Computed values

According to transition-state theory on optB88-vdW//r²SCAN+rVV10, bis(ethylcyclopentadienyl)ruthenium adsorbed on a full inhibitor layer of butanoic acid (bound by nPrCOOH → C4H7O2* + ½ H2; 6.1 per nm²), less one molecule per cell, on clean Cu(111) (in-plane cell area 1.48 nm², pressure of the gas 10 Pa) (remark: not checked against measurements; the inhibitors move aside, over an unknown barrier; with estimated vibrations) has a lg θeq for molecular adsorption at 250 °C, with no reactions considered of -8.0.
According to transition-state theory on HSE06-D3(BJ)//r²SCAN+rVV10, (cyclopentadienyl)indium adsorbed on a full inhibitor layer of (dimethylamino)trimethylsilane (bound by SiMe3(NMe2) + H* → SiC3H9* + C2H7N; 2.5 per nm²), less one molecule per cell, on amorphous HfO₂ with 6.7 OH/nm² (in-plane cell area 1.19 nm², pressure of the gas 10 Pa) (remark: not checked against measurements; one patch of a glass that a learned potential made; with estimated vibrations) has a lg θeq for molecular adsorption at 250 °C, with no reactions considered of -4.1.
According to transition-state theory on optB88-vdW//r²SCAN+rVV10, NH3 adsorbed on a full inhibitor layer of butanethiol (bound by BuSH → C4H9S* + ½ H2; 6.1 per nm²) on clean W(110) (in-plane cell area 1.48 nm², pressure of the gas 10 Pa) (remark: r2SCAN+rVV10 missed its lab check on layers' densities and losses; includes a rearrangement of the surface) has a lg θeq for molecular adsorption at 250 °C, with no reactions considered of -12.0.
At the transition-state theory on optB88-vdW//r²SCAN+rVV10 level, H2O adsorbed on a full inhibitor layer of methanesulfonic acid (bound by MeSO3H → CH3SO3* + ½ H2; 5.7 per nm²) on bare Ru(0001) (1.57 nm² cell, gas at 10 Pa) (remark: r2SCAN+rVV10 missed its lab check on layers' densities and losses; the reference surface relaxed to a lower form) shows a lg θeq for molecular adsorption at 250 °C, with no reactions considered of -6.1.
According to transition-state theory on rev-vdW-DF2//r²SCAN+rVV10, Mo(CO)6 adsorbed on a full inhibitor layer of (dimethylamino)dimethyl(octyl)silane (bound by SiMe2(nOct)(NMe2) → SiC12H28N* + ½ H2; 1.1 per nm²), less one molecule per cell, on bare TiN(100) slab (in-plane cell area 1.78 nm², pressure of the gas 10 Pa) (remark: not checked against measurements; its electronic state is in doubt; with estimated vibrations) has a lg θeq for molecular adsorption at 250 °C, with no reactions considered of -2.5.
At the transition-state theory on ωB97M-V//r²SCAN+rVV10 level, bis(N,N'-diisopropylacetamidinato)cobalt adsorbed on methylated a-SiO₂ (SiOCH model) with 2.8 Si-CH₃ and 1.4 OH per nm² (in-plane cell area 1.45 nm², pressure of the gas 10 Pa) (remark: not checked against measurements; one patch of a glass that a learned potential made; the slab may have a lower form) shows a lg θeq for molecular adsorption at 250 °C, with no reactions considered of -5.7.